Compound  Symmetry  Functional  Result  expt.
P3Sr  C2/m  Boltzmann equation in r2SCAN  relative coherence contribution to the lattice thermal conductivity at 300 K (r2SCAN) 5.53 %; ratio of maximum to minimum directional lattice thermal conductivity at 300 K from the Boltzmann transport equation with the r2SCAN functional 1.39; minimum over directions of the lattice thermal conductivity κl at 300 K from r2SCAN Boltzmann transport 2.30 W/(m K); mode-averaged phonon linewidth normalized by frequency at 300 K with the r2SCAN meta-GGA 1.4 %; average κL at 300 K (BTE, r2SCAN) 2.76 W/(m K)  -
Ca6HfO8  Fm-3m  Boltzmann equation in r2SCAN  relative coherence contribution to the lattice thermal conductivity at 300 K (r2SCAN) 4.75 %; ratio of maximum to minimum directional lattice thermal conductivity at 300 K from the Boltzmann transport equation with the r2SCAN functional 1.00; minimum over directions of the lattice thermal conductivity κl at 300 K from r2SCAN Boltzmann transport 7.53 W/(m K); mode-averaged phonon linewidth normalized by frequency at 300 K with the r2SCAN meta-GGA 1.8 %; average κL at 300 K (BTE, r2SCAN) 7.53 W/(m K)  -
H4MgSr  Cmc21  Boltzmann equation in r2SCAN  relative coherence contribution to the lattice thermal conductivity at 300 K (r2SCAN) 8.32 %; ratio of maximum to minimum directional lattice thermal conductivity at 300 K from the Boltzmann transport equation with the r2SCAN functional 2.77; minimum over directions of the lattice thermal conductivity κl at 300 K from r2SCAN Boltzmann transport 1.92 W/(m K); mode-averaged phonon linewidth normalized by frequency at 300 K with the r2SCAN meta-GGA 6.7 %; average κL at 300 K (BTE, r2SCAN) 3.36 W/(m K)  -
BaO4Y2  Pnma  Boltzmann equation in r2SCAN  relative coherence contribution to the lattice thermal conductivity at 300 K (r2SCAN) 7.13 %; ratio of maximum to minimum directional lattice thermal conductivity at 300 K from the Boltzmann transport equation with the r2SCAN functional 2.55; minimum over directions of the lattice thermal conductivity κl at 300 K from r2SCAN Boltzmann transport 3.39 W/(m K); mode-averaged phonon linewidth normalized by frequency at 300 K with the r2SCAN meta-GGA 2.1 %; average κL at 300 K (BTE, r2SCAN) 5.34 W/(m K)  thermal conductivity 3.1 W/(m K) (orthorhombic, 298 K)
monoclinic MgO4W  -  Boltzmann equation in r2SCAN  relative coherence contribution to the lattice thermal conductivity at 300 K (r2SCAN) 4.54 %; ratio of maximum to minimum directional lattice thermal conductivity at 300 K from the Boltzmann transport equation with the r2SCAN functional 1.94; minimum over directions of the lattice thermal conductivity κl at 300 K from r2SCAN Boltzmann transport 5.29 W/(m K); mode-averaged phonon linewidth normalized by frequency at 300 K with the r2SCAN meta-GGA 1.6 %; average κL at 300 K (BTE, r2SCAN) 7.46 W/(m K)  -
BaCaSn  Pnma  Boltzmann equation in r2SCAN  relative coherence contribution to the lattice thermal conductivity at 300 K (r2SCAN) 4.58 %; ratio of maximum to minimum directional lattice thermal conductivity at 300 K from the Boltzmann transport equation with the r2SCAN functional 1.19; minimum over directions of the lattice thermal conductivity κl at 300 K from r2SCAN Boltzmann transport 1.50 W/(m K); mode-averaged phonon linewidth normalized by frequency at 300 K with the r2SCAN meta-GGA 1.4 %; average κL at 300 K (BTE, r2SCAN) 1.60 W/(m K)  -
rock-salt MgSe  Fm-3m  Boltzmann equation in r2SCAN  relative coherence contribution to the lattice thermal conductivity at 300 K (r2SCAN) 1.02 %; ratio of maximum to minimum directional lattice thermal conductivity at 300 K from the Boltzmann transport equation with the r2SCAN functional 1.00; minimum over directions of the lattice thermal conductivity κl at 300 K from r2SCAN Boltzmann transport 10.68 W/(m K); mode-averaged phonon linewidth normalized by frequency at 300 K with the r2SCAN meta-GGA 3.2 %; average κL at 300 K (BTE, r2SCAN) 10.68 W/(m K)  -
Li3LuP2  P-3m1  Boltzmann equation in r2SCAN  relative coherence contribution to the lattice thermal conductivity at 300 K (r2SCAN) 6.90 %; ratio of maximum to minimum directional lattice thermal conductivity at 300 K from the Boltzmann transport equation with the r2SCAN functional 1.37; minimum over directions of the lattice thermal conductivity κl at 300 K from r2SCAN Boltzmann transport 3.48 W/(m K); mode-averaged phonon linewidth normalized by frequency at 300 K with the r2SCAN meta-GGA 2.5 %; average κL at 300 K (BTE, r2SCAN) 4.34 W/(m K)  -
ordered In0.75Ga0.25N  Cm  Boltzmann equation in r2SCAN  relative coherence contribution to the lattice thermal conductivity at 300 K (r2SCAN) 0.11 %; ratio of maximum to minimum directional lattice thermal conductivity at 300 K from the Boltzmann transport equation with the r2SCAN functional 1.20; minimum over directions of the lattice thermal conductivity κl at 300 K from r2SCAN Boltzmann transport 52.48 W/(m K); mode-averaged phonon linewidth normalized by frequency at 300 K with the r2SCAN meta-GGA 0.3 %; average κL at 300 K (BTE, r2SCAN) 57.31 W/(m K)  -
BaO14Ta8  Pbam  Boltzmann equation in r2SCAN  relative coherence contribution to the lattice thermal conductivity at 300 K (r2SCAN) 3.61 %; ratio of maximum to minimum directional lattice thermal conductivity at 300 K from the Boltzmann transport equation with the r2SCAN functional 1.62; minimum over directions of the lattice thermal conductivity κl at 300 K from r2SCAN Boltzmann transport 7.18 W/(m K); mode-averaged phonon linewidth normalized by frequency at 300 K with the r2SCAN meta-GGA 1.0 %; average κL at 300 K (BTE, r2SCAN) 9.53 W/(m K)  -
TlPd2Se3  P-3m1  Boltzmann equation in r2SCAN  relative coherence contribution to the lattice thermal conductivity at 300 K (r2SCAN) 7.80 %; ratio of maximum to minimum directional lattice thermal conductivity at 300 K from the Boltzmann transport equation with the r2SCAN functional 5.52; minimum over directions of the lattice thermal conductivity κl at 300 K from r2SCAN Boltzmann transport 0.36 W/(m K); mode-averaged phonon linewidth normalized by frequency at 300 K with the r2SCAN meta-GGA 2.0 %; average κL at 300 K (BTE, r2SCAN) 1.44 W/(m K)  -
Ag2MgSiTe4  I-42m  Boltzmann equation in r2SCAN  relative coherence contribution to the lattice thermal conductivity at 300 K (r2SCAN) 7.86 %; ratio of maximum to minimum directional lattice thermal conductivity at 300 K from the Boltzmann transport equation with the r2SCAN functional 1.44; minimum over directions of the lattice thermal conductivity κl at 300 K from r2SCAN Boltzmann transport 0.89 W/(m K); mode-averaged phonon linewidth normalized by frequency at 300 K with the r2SCAN meta-GGA 3.9 %; average κL at 300 K (BTE, r2SCAN) 1.15 W/(m K)  -
Na2Zn3F8  C2/m  Boltzmann equation in r2SCAN  relative coherence contribution to the lattice thermal conductivity at 300 K (r2SCAN) 18.29 %; ratio of maximum to minimum directional lattice thermal conductivity at 300 K from the Boltzmann transport equation with the r2SCAN functional 1.69; minimum over directions of the lattice thermal conductivity κl at 300 K from r2SCAN Boltzmann transport 1.81 W/(m K); mode-averaged phonon linewidth normalized by frequency at 300 K with the r2SCAN meta-GGA 5.2 %; average κL at 300 K (BTE, r2SCAN) 2.50 W/(m K)  -
Cd2O5Si  Imm2  Boltzmann equation in r2SCAN  relative coherence contribution to the lattice thermal conductivity at 300 K (r2SCAN) 18.76 %; ratio of maximum to minimum directional lattice thermal conductivity at 300 K from the Boltzmann transport equation with the r2SCAN functional 1.14; minimum over directions of the lattice thermal conductivity κl at 300 K from r2SCAN Boltzmann transport 1.28 W/(m K); mode-averaged phonon linewidth normalized by frequency at 300 K with the r2SCAN meta-GGA 6.1 %; average κL at 300 K (BTE, r2SCAN) 1.40 W/(m K)  -
CuGe4O12Y2  P-1  Boltzmann equation in r2SCAN  relative coherence contribution to the lattice thermal conductivity at 300 K (r2SCAN) 11.17 %; mode-averaged phonon linewidth normalized by frequency at 300 K with the r2SCAN meta-GGA 2.1 %  -
CdCu2Se2SnTe2  Fmm2  Boltzmann equation in r2SCAN  relative coherence contribution to the lattice thermal conductivity at 300 K (r2SCAN) 2.26 %; mode-averaged phonon linewidth normalized by frequency at 300 K with the r2SCAN meta-GGA 3.1 %  -
O10Sn2Zn4  Imm2  Boltzmann equation in r2SCAN  relative coherence contribution to the lattice thermal conductivity at 300 K (r2SCAN) 13.86 %; ratio of maximum to minimum directional lattice thermal conductivity at 300 K from the Boltzmann transport equation with the r2SCAN functional 1.35; minimum over directions of the lattice thermal conductivity κl at 300 K from r2SCAN Boltzmann transport 1.99 W/(m K); mode-averaged phonon linewidth normalized by frequency at 300 K with the r2SCAN meta-GGA 3.4 %; average κL at 300 K (BTE, r2SCAN) 2.32 W/(m K)  -
O4PbSr2  Pbam  Boltzmann equation in r2SCAN  relative coherence contribution to the lattice thermal conductivity at 300 K (r2SCAN) 3.75 %; ratio of maximum to minimum directional lattice thermal conductivity at 300 K from the Boltzmann transport equation with the r2SCAN functional 1.50; minimum over directions of the lattice thermal conductivity κl at 300 K from r2SCAN Boltzmann transport 5.92 W/(m K); mode-averaged phonon linewidth normalized by frequency at 300 K with the r2SCAN meta-GGA 2.6 %; average κL at 300 K (BTE, r2SCAN) 6.93 W/(m K)  -
fergusonite GdO4Ta  C2/c  Boltzmann equation in r2SCAN  relative coherence contribution to the lattice thermal conductivity at 300 K (r2SCAN) 6.80 %; mode-averaged phonon linewidth normalized by frequency at 300 K with the r2SCAN meta-GGA 2.2 %  -
BaCaFeN2  C2/m  Boltzmann equation in r2SCAN  relative coherence contribution to the lattice thermal conductivity at 300 K (r2SCAN) 1.91 %; mode-averaged phonon linewidth normalized by frequency at 300 K with the r2SCAN meta-GGA 1.9 %  -
Cu2HgSiSeS3  Cm  Boltzmann equation in r2SCAN  relative coherence contribution to the lattice thermal conductivity at 300 K (r2SCAN) 8.40 %; ratio of maximum to minimum directional lattice thermal conductivity at 300 K from the Boltzmann transport equation with the r2SCAN functional 1.94; minimum over directions of the lattice thermal conductivity κl at 300 K from r2SCAN Boltzmann transport 0.82 W/(m K); mode-averaged phonon linewidth normalized by frequency at 300 K with the r2SCAN meta-GGA 4.2 %; average κL at 300 K (BTE, r2SCAN) 1.33 W/(m K)  -